Task: estimate the GGA-PBE result for NbVN2 (space group Pmm2).
Answer: Debye characteristic temperature from elastic data 854.2 K

Q: What does GGA-PBE give for Zr2CN (space group P4/mmm)?
A: The Debye characteristic temperature from elastic data is 709.8 K.

Task: estimate the MACE-MPA-0 (machine-learned potential) result for SrMgO2 (space group Pnma).
Answer: Debye characteristic temperature from elastic data 463.6 K

In the lab, SiO2 (amorphous) shows a Debye temperature of 495 K (from elastic constants, from low-temperature elastic constants).
Q: What does GGA-PBEsol give for alpha-PbO2-type silicon dioxide?
A: The Debye characteristic temperature from elastic data is 1195 K.

Measurements on Ni (Fm-3m) find a Debye temperature of 450 K (low-temperature value).
Task: estimate the r²SCAN+rVV10 result for face-centered cubic nickel.
Answer: Debye characteristic temperature from elastic data 520.5 K

Q: What does GGA-PBEsol give for Lu2Pb2O7 (space group C2/m)?
A: The Debye characteristic temperature from elastic data is 227.6 K.

Task: estimate the GGA-PBEsol result for diindium pentatelluride (In2Te5) (space group I4/m).
Answer: Debye characteristic temperature from elastic data 161.3 K

Q: What does AM05 give for K2TaSbO6 (space group Fm-3m)?
A: The Debye characteristic temperature from elastic data is 624.7 K.

Task: estimate the LDA result for CuFeV4O12 (space group P-1).
Answer: Debye characteristic temperature from elastic data 376.3 K

Task: estimate the GGA-PBE result for SnSiO4 (space group I-4m2).
Answer: Debye characteristic temperature from elastic data 537.2 K

Task: estimate the LDA result for SnHgS2 (space group R-3m).
Answer: Debye characteristic temperature from elastic data 165.3 K

Q: What does GGA-PBE give for In3P2Sb (space group Imm2) (remark: doubtful)?
A: The Debye characteristic temperature from elastic data is 246.9 K.